Simulation summary

Compound  Symmetry  Case  Theory  Result
orthorhombic nickel germanide  -  +1.5% uniaxial strain along [010]  r²SCAN  d_max from Ni to its first coordination shell 2.847 angstrom; average Poisson strain -0.581 %
Zr3NiO  Cmcm  -1% biaxial strain in the (001) plane  r²SCAN  d_max from Ni to its first coordination shell 2.641 angstrom; strain perpendicular to the (001) plane 0.748 %